Relaxed structures from a DFT study of the aqueous equilibrium [Au(C2H3O2)(H2O)] + C2H3O2⁻ ⇌ [Au(C2H3O2)2]⁻ + H2O; ligand, in any protonation state: acetate

They can include metastable forms and fragments. Learned potentials proposed many of the starting structures.

A dissolved species (1 Au, 4 C, 6 H and 4 O atoms, charge -1, singlet), relaxed in B3LYP-D4 in a continuum of water:
15
pbc="F F F"
Au -0.016 -0.004 -0.009
O 0.235 1.634 -1.198
C -0.359 2.763 -0.944
C -0.015 3.873 -1.914
O -1.127 2.948 0.011
H 1.004 4.231 -1.689
H -0.014 3.499 -2.948
H -0.716 4.71 -1.813
O 1.198 -2.916 0.049
C 0.372 -2.754 0.959
C 0.011 -3.875 1.91
O -0.275 -1.647 1.173
H 0.764 -4.672 1.875
H -0.1 -3.497 2.937
H -0.962 -4.294 1.602

A dissolved species (1 Au, 4 C, 6 H and 4 O atoms, charge -1, singlet), relaxed in B3LYP-D4 in a continuum of water:
15
pbc="F F F"
Au 0.176 0.318 -0.496
O -1.402 -0.356 -1.598
C -1.892 -1.55 -1.437
C -3.087 -1.847 -2.318
O -1.453 -2.383 -0.632
H -3.343 -2.913 -2.284
H -2.887 -1.538 -3.355
H -3.947 -1.259 -1.958
O 0.846 1.079 2.493
C 1.804 1.313 1.743
C 3.1 1.899 2.261
O 1.802 1.094 0.461
H 3.062 2.034 3.349
H 3.282 2.87 1.774
H 3.94 1.238 1.997

A dissolved species (1 Au, 4 C, 6 H and 4 O atoms, charge -1, singlet), relaxed in B3LYP-D4 in a continuum of water:
15
pbc="F F F"
Au -1.024 -0.398 -0.586
O -0.746 -1.643 -2.175
C 0.395 -2.034 -2.667
C 1.67 -1.524 -2.032
O 0.425 -2.808 -3.635
H 1.696 -1.812 -0.969
H 2.551 -1.929 -2.545
H 1.689 -0.423 -2.073
O -1.512 0.83 0.962
C -0.612 1.279 1.788
C -1.168 2.19 2.861
O 0.595 1.009 1.719
H -2.011 1.7 3.373
H -0.392 2.456 3.589
H -1.558 3.106 2.39

A dissolved species with 12 outer waters (1 Au, 4 C, 30 H and 16 O atoms, charge -1, singlet), relaxed in B3LYP-D4 in a continuum of water:
51
pbc="F F F"
Au 0.842 2.171 0.612
O 0.371 3.611 -0.754
C -0.356 4.648 -0.456
C -0.67 5.544 -1.629
O -0.786 4.884 0.683
H 0.211 5.666 -2.275
H -1.459 5.059 -2.228
H -1.035 6.52 -1.287
O 1.45 -0.879 0.411
C 1.514 -0.508 1.601
C 1.793 -1.5 2.699
O 1.317 0.714 1.972
H 2.644 -2.135 2.415
H 1.985 -1.006 3.658
H 0.911 -2.153 2.797
O -0.933 -4.444 -0.432
H -1.178 -3.854 -1.191
H -0.995 -5.346 -0.781
O 1.675 -3.499 -0.371
H 0.765 -3.878 -0.319
H 1.593 -2.579 -0.022
O -1.312 -0.695 -0.413
H -1.704 0.208 -0.518
H -0.356 -0.569 -0.26
O -2.582 1.716 -0.615
H -2.552 2.116 0.293
H -3.519 1.528 -0.776
O 1.357 -2.497 -3.009
H 1.555 -1.548 -2.821
H 1.567 -2.943 -2.158
O -1.372 -2.591 -2.405
H -0.441 -2.554 -2.731
H -1.421 -1.847 -1.758
O 1.928 0.093 -2.211
H 1.295 0.791 -2.502
H 1.737 -0.058 -1.263
O -2.088 -1.344 2.21
H -1.836 -1.153 1.279
H -1.77 -0.563 2.707
O -2.369 2.879 1.855
H -1.877 2.27 2.448
H -1.722 3.564 1.582
O -1.049 0.997 3.462
H -0.124 0.925 3.146
H -0.992 1.103 4.424
O 3.378 -4.878 1.288
H 2.893 -5.024 2.113
H 2.744 -4.385 0.71
O 0.183 2.103 -3.054
H 0.233 2.746 -2.31
H 0.555 2.571 -3.816
